At the DFT-LDA level, GeSi3 in P3m1 (+2% biaxial strain in the (10-10) plane, other dimensions held) shows a mean distance to the closest neighbouring atom of 2.376 Å, a min. Ge–1NN distance of 2.385 Å and a largest Ge–ligand distance in the first coordination shell of 2.438 Å.
According to GGA-PBEsol, ordered CsSn$_{0.5}$Ge$_{0.5}$Br$_{3}$ in P4/m, no. 83 (lattice parameters set to Cs$_{2}$SnGeI$_{6}$ values) has a mean distance to the closest neighbouring atom of 3.191 Å and an average nearest-neighbor distance at the 2-coordinate Br site of 2.993 Å.
At the GGA-PBE level, Hg$_{2}$Cd in I4/mmm, no. 139 (remark: doubtful) shows a mean distance to the closest neighbouring atom of 3.137 Å.
At the GGA-PBEsol level, a 2D slab of AgCrP$_{2}$Se$_{6}$ (uniaxial strain of +3.6% in the sheet plane, transverse to the shortest primitive vector) shows a mean distance to the closest neighbouring atom of 2.307 Å, an out-of-plane distance between the outermost atoms of 3.341 Å, a min. Cr–1NN distance of 2.515 Å, a largest Cr–ligand distance in the first coordination shell of 2.537 Å and a transverse in-plane strain ε$_{trans}$ of -1.494 %.
At the rev-vdW-DF2 level, Ge$_{2}$SbScTe$_{5}$ in P3m1, no. 156 (+2% uniaxial deformation along [1-100], cell otherwise fixed) shows a mean distance to the closest neighbouring atom of 2.918 Å, a min. Ge–1NN distance of 2.882 Å and a largest Ge–ligand distance in the first coordination shell of 3.169 Å.
At the GGA-PBE level, Cu$_{2}$CdGeTe$_{4}$ in I-4, no. 82 (+1.5% (110) biaxial strain, out-of-plane dimension fixed) shows a mean distance to the closest neighbouring atom of 2.658 Å, a min. Ge–1NN distance of 2.717 Å and a largest Ge–ligand distance in the first coordination shell of 2.727 Å.
At the GGA-PBEsol level, Os4AlGaO8 in F-43m (on the lattice of Fe4AlGaO8) shows a mean distance to the closest neighbouring atom of 1.869 Å and an average nearest-neighbor distance at the 6-coordinate Os site of 2.083 Å.
At the GGA-PBEsol level, ordered Sc$_{0.6}$In$_{0.4}$N in I4/mmm, no. 139 (+3% (001) biaxial strain, out-of-plane dimension fixed) shows a mean distance to the closest neighbouring atom of 2.258 Å, a min. N–1NN distance of 2.188 Å and a largest N–ligand distance in the first coordination shell of 2.337 Å.
According to GGA-PBE, CsRbSnBr2Cl4 in I-4m2 (+1.5% shear strain between [100] and [001]) has a mean distance to the closest neighbouring atom of 2.806 Å, a min. Cl–1NN distance of 2.485 Å and a largest Cl–ligand distance in the first coordination shell of 2.485 Å.
According to GGA-PBEsol, NbAsO$_{5}$ in P4/nmm, no. 129 (lattice parameters set to NbPO$_{5}$ values) has a mean distance to the closest neighbouring atom of 1.705 Å and an average nearest-neighbor distance at the 4-coordinate As site of 1.672 Å.
At the GGA-PBEsol level, fcc Lu (remark: doubtful) shows a mean distance to the closest neighbouring atom of 3.390 Å and an average nearest-neighbor distance at the 12-coordinate Lu site of 3.390 Å.
According to DFT-LDA, a 2D slab of CeTe$_{3}$ (biaxially strained in plane by -1%) has a mean distance to the closest neighbouring atom of 3.097 Å, an out-of-plane distance between the outermost atoms of 8.964 Å, a min. Te–1NN distance of 3.032 Å and a largest Te–ligand distance in the first coordination shell of 3.235 Å.
At the GGA-PBEsol level, Bi$_{2}$RuFeO$_{6}$ in R3, no. 146 (+2% (0001) biaxial strain, out-of-plane dimension fixed) shows a mean distance to the closest neighbouring atom of 2.089 Å, a min. Ru–1NN distance of 2.043 Å and a largest Ru–ligand distance in the first coordination shell of 2.044 Å.
At the GGA-PBE level, Ti$_{2}$Mo$_{2}$CN$_{3}$ in P3m1, no. 156 (-1.5% uniaxial deformation along [0001], cell otherwise fixed) shows a mean distance to the closest neighbouring atom of 2.148 Å, a min. N–1NN distance of 2.130 Å and a largest N–ligand distance in the first coordination shell of 2.199 Å.
At the GGA-PBEsol level, CoNiCu in C2, no. 5 (-4.5% (010) biaxial strain, out-of-plane dimension fixed) shows a mean distance to the closest neighbouring atom of 2.360 Å, a min. Co–1NN distance of 2.345 Å and a largest Co–ligand distance in the first coordination shell of 2.504 Å.
According to GGA-PBEsol, Tl4As3 in R-3m (on the lattice of Sn4As3) has a mean distance to the closest neighbouring atom of 2.853 Å and an avg. 1NN shell distance (Tl site) of 2.865 Å.
At the GGA-PBEsol level, MgZnPI in P3m1, no. 156 (+1.6% (0001) biaxial strain, out-of-plane dimension fixed) shows a mean distance to the closest neighbouring atom of 2.460 Å, a min. Zn–1NN distance of 2.227 Å and a largest Zn–ligand distance in the first coordination shell of 2.227 Å.
According to GGA-PBE, wurtzite AlN in P6$_{3}$mc, no. 186 (-2.4% (10-10) biaxial strain, out-of-plane dimension fixed) has a mean distance to the closest neighbouring atom of 1.873 Å, a min. N–1NN distance of 1.873 Å and a largest N–ligand distance in the first coordination shell of 1.884 Å.
According to GGA-PBEsol, PbZnO$_{2}$ in P4/nmm, no. 129 (+3% (001) biaxial strain, out-of-plane dimension fixed) has a mean distance to the closest neighbouring atom of 2.204 Å, a min. Pb–1NN distance of 2.349 Å and a largest Pb–ligand distance in the first coordination shell of 2.349 Å.
According to GGA-PBEsol, a 2D slab of TiMoSeTe$_{3}$ (lattice parameters set to WMoSeTe$_{3}$ values) has a mean distance to the closest neighbouring atom of 2.605 Å, an out-of-plane distance between the outermost atoms of 3.766 Å and an average nearest-neighbor distance at the 6-coordinate Ti site of 2.680 Å.
According to GGA-PBEsol, PdNi2 in P-3m1 (+2% uniaxial strain along [0001], other dimensions held) has a mean distance to the closest neighbouring atom of 2.496 Å, a min. Pd–1NN distance of 2.600 Å and a largest Pd–ligand distance in the first coordination shell of 2.647 Å.
According to GGA-PBEsol, MnFe$_{2}$NiB$_{2}$ in Fmm2, no. 42 (shear strain of +3.6% between the [100] and [010] directions) has a mean distance to the closest neighbouring atom of 2.109 Å, a min. Ni–1NN distance of 2.105 Å and a largest Ni–ligand distance in the first coordination shell of 2.705 Å.
At the GGA-PBEsol level, ordered Sn$_{1.5}$Ge$_{0.5}$C in P3m1, no. 156 (-3.6% (0001) biaxial strain, out-of-plane dimension fixed) shows a mean distance to the closest neighbouring atom of 2.223 Å, a min. C–1NN distance of 2.154 Å and a largest C–ligand distance in the first coordination shell of 2.190 Å.
At the GGA-PBE level, Pb4S2SeTe in R3m (-3% biaxial strain in the (0001) plane, other dimensions held) shows a mean distance to the closest neighbouring atom of 3.009 Å, a min. Pb–1NN distance of 2.962 Å and a largest Pb–ligand distance in the first coordination shell of 3.183 Å.